Simulation summary

Y4PSe3 [Cmmm, #65]; r2SCAN; elastic constant (C11) 141 GPa; elastic constant (C12) 26.2 GPa; elastic constant (C13) 76.6 GPa; elastic constant (C22) 191 GPa; elastic constant (C23) 26.2 GPa; elastic constant (C33) 147 GPa